First-principles data

- monoclinic RbIBr2 (space group C2/m): HSE06 calculated lowest direct bandgap 2.84 eV, calculated E_g^SOC 2.60 eV
- tetragonal Cd2OBr2 (space group I-4m2): r²SCAN magnetic moment per atom 0.00 Bohr magnetons per atom
- half-Heusler MgNiSb (space group F-43m), wavelength: 633, thickness: 200: PBEsol, for the best-conducting or the mean polarisation lowest plasmon resonance energy (max-conductivity or avg. polarization) 15.18 eV
- rhombohedral Cr2(CN2)3 (space group R-3c): r²SCAN ρ 3.05 g/cm^3, energy above the lowest-energy combination of other phases 50 meV/atom, cohesive energy per atom 5.59 eV/atom
- CaHf2S4 (space group P2/m), wavelength: 633, thickness: 10: PBEsol b* color value (+ yellow, − blue) -21, chroma in the L*a*b* color space 21, planar-surface α_s 56 %, visible light transmittance of a film 10 nm thick 71 %, width of the photon-energy interval showing hyperbolic behaviour 0.95 eV, variation of reflectance R with polarisation at 633 nm 25 points
- tetragonal ZnPdCl5 (space group I-4), wavelength: 633, thickness: 10: PBE lowest plasma energy ħω_p over all polarisations 0.15 eV, transparency bandwidth above the lowest plasmon energy 2.34 eV, spectral reflectance at 633 nm 32 %, plasmonic quality factor −ε_1/ε_2 at 633 nm 0.00, perceptual lightness L* 59, a* 3
- Ba2CaMoO6 (space group Fm-3m): r²SCAN+rVV10 ΔH_f -3.02 eV/atom
- rhombohedral Ag3AsBr6 (space group R-3): HSE06 calculated E_g 2.64 eV